Computed values

DFT-LDA predicts that VPt$_7$ in I4/mmm has a net spin moment of 0.07 Bohr magnetons per atom.

r²SCAN predicts that the (11-20) facet of potassium hydrogen sulfide (KHS) in R3m (film thickness 7.4 Å) has a surface energy of 0.25 J/m2.

HSE gives a Zn-on-Cd substitution (site 6 of 7) in ordered Mg$_{0.125}$Cd$_{0.875}$S$_{0.125}$Se$_{0.875}$ in P3m1 (substituted fraction x = 1/21) a calculated widest band gap in the vicinity of the Fermi level of 1.736 eV and a calculated HOMO-LUMO energy gap ΔE$_{HL}$ of 1.736 eV.

HSE gives the (100) facet of Mn$_5$Co in Cmmm (film thickness 3.5 Å) a net spin moment of 3.74 Bohr magnetons per atom.

BLYP gives the (100) facet of LaCuCoP$_2$ in I-4m2 (film thickness 5.9 Å) a density of states within about 0.2 eV of the Fermi energy of 0.682 states/eV per atom, an electron spin polarization in an energy window around E$_F$ of -3.39 % and a largest on-site spin moment of 0.786 μ_B.

r²SCAN predicts that a Cd-on-In substitution (14-fold site) in SrSc$_2$In$_3$ in P4/mmm (substituted fraction x = 1/12) has a length of lattice vector a of 3.667 Å, a lattice constant c of 11.38 Å, a ⟨d⟩ from the doped site to its 14 NNs of 3.293 Å and a ΔV/V (per-atom volumes) of -0.304 %.

HSE12+SOC predicts that the (010) facet of CsPdBr$_3$ in C2/m (film thickness 5.4 Å) has a calculated bandgap energy of 3.49 eV.

rev-vdW-DF2 predicts that the (100) surface of BaScAu in P4/nmm (9.6 Å film) has a density of states within about 0.2 eV of the Fermi energy of 1.451 states/eV per atom.